perovskite-type BaTiO$_3$ co-doped on the Ti sublattice with 1 Zn and 2 Nb per 8 formula units, lowest arrangement found, stress-free, space group Cm; DFT-PBEsol (remark: not checked against measurements); lowest optical phonon frequency at q = 0 (40-atom cell, no non-analytic correction) 86 1/cm; ω$_{max}$(Γ) (optical modes, 40-atom cell, no LO-TO splitting) 788 1/cm
(111)-stacked superlattice of perovskite-structured BaTiO$_3$ and CaTiO$_3$, 1 and 1 cation planes in turn, stress-free, space group R3; DFT-PBEsol (remark: not checked against measurements); lowest optical phonon frequency at q = 0 (40-atom cell, no non-analytic correction) 100 1/cm; ω$_{max}$(Γ) (optical modes, 40-atom cell, no LO-TO splitting) 792 1/cm
perovskite cell of 8 SrZrO$_3$ units with 1 of its strontium atoms replaced by magnesium, stress-free, space group Pm; DFT-PBEsol (remark: not checked against measurements); lowest optical phonon frequency at q = 0 (40-atom cell, no non-analytic correction) 72 1/cm; ω$_{max}$(Γ) (optical modes, 40-atom cell, no LO-TO splitting) 781 1/cm
anatase TiO$_2$ supercell of 12 formula units containing 4 P substituted for Ti and 1 Ti vacancy, lowest arrangement found, stress-free, space group P1; DFT-PBEsol (remark: not checked against measurements; the anatase cell is partly reconstructed); lowest optical phonon frequency at q = 0 (35-atom cell, no non-analytic correction) 82 1/cm; ω$_{max}$(Γ) (optical modes, 35-atom cell, no LO-TO splitting) 1165 1/cm
PbTiO$_3$ (perovskite), (110) film at 0% biaxial strain, space group P1; DFT-PBEsol (remark: not checked against measurements); lowest optical phonon frequency at q = 0 (20-atom cell, no non-analytic correction) 45 1/cm; ω$_{max}$(Γ) (optical modes, 20-atom cell, no LO-TO splitting) 798 1/cm
anatase TiO2 with 4 Sb for Ti and 1 Ti vacancy in 16 formula units, lowest arrangement found, stress-free, space group P1; DFT-PBEsol (remark: not checked against measurements); lowest optical phonon frequency at q = 0 (47-atom cell, no non-analytic correction) 64 1/cm; ω$_{max}$(Γ) (optical modes, 47-atom cell, no LO-TO splitting) 931 1/cm
perovskite-phase SrTiO$_3$ with Ba occupying 4 of the Sr sites and Hf occupying 4 of the Ti sites in 8 formula units, one quasi-random cell, stress-free, space group Cc; DFT-PBEsol (remark: not checked against measurements); lowest optical phonon frequency at q = 0 (40-atom cell, no non-analytic correction) 65 1/cm; ω$_{max}$(Γ) (optical modes, 40-atom cell, no LO-TO splitting) 843 1/cm